Simulation summary

Formula, Symmetry, Case, Method, Remark, Result
tetragonal CdAs2 (cadmium diarsenide), I4122, (100) surface plane, r2SCAN meta-GGA, -, surface energy 0.54 J/m2
BaCuSn2, Cmcm, -, r2SCAN meta-GGA, -, volume 27.6 Å³/atom
FeCd, P6/mmm, -, r2SCAN meta-GGA, -, energy of formation 0.36 eV/atom
trigonal NaMnIO6, P312, -, r2SCAN+U, the magnetic order is undecided, net moment 0.33 μB/atom
zinc-blende cadmium telluride, F-43m, -, derived from DFT (r2SCAN), -, band gap of the r2SCAN run from which G0W0 starts 1.22 eV
Mg2Cd2Te3Se, Cmm2, -, r2SCAN+rVV10, -, density 4.75 g/cm³; energy above competing phases 46 meV/atom; cohesive energy 2.90 eV/atom
hexagonal Mn2Sn, P63/mmc, -, r2SCAN meta-GGA, -, energy of formation -0.01 eV/atom
half-Heusler ZrPdSn(100) surface, -, -, r2SCAN meta-GGA, -, surface energy 1.69 J/m2
Ca2RuIrO6, C2/m, -, r2SCAN meta-GGA, -, shear modulus 87 GPa; Young's modulus 224 GPa
trigonal Cd2MnTe3(01-14) surface, P3m1, -, r2SCAN meta-GGA, -, surface energy 0.31 J/m2
cubic Mo2Fe21C6, Fm-3m, -, r2SCAN meta-GGA, -, bulk modulus 249 GPa
Sb3AsS6, Pmc21, -, HSE06 hybrid DFT, -, theoretical least direct gap 1.47 eV